Q: What does HSE06//r2SCAN+rVV10 give for a rearranged OH-bearing amorphous InGaZnO4 surface at an adsorbed HCl coverage of 3.4 nm⁻² (cell area 1.16 nm²) (remark: a rebuilt layer, which a real surface needn't reach; one patch of a glass that a learned potential made)?
A: The surface-modification-induced change in vacuum level relative to the electrostatic potential at the slab center is 1.29 eV.